First-principles data

orthorhombic Ni5PtCoMn (space group Pmmm), (001) in-plane biaxial strain of -0.5% by DFT-PBE -> magnetization M 1.05 Bohr magnetons per atom
trigonal FeCsSe2O8 (space group P321) by DFT-r2SCAN -> magnetization M 0.00 Bohr magnetons per atom
tetragonal CrPO5 (space group P4/n) by vdW-DF-cx -> magnetization M 0.14 Bohr magnetons per atom
monoclinic CrP3O9 (space group Cc) by DFT-r2SCAN -> magnetization M 0.00 Bohr magnetons per atom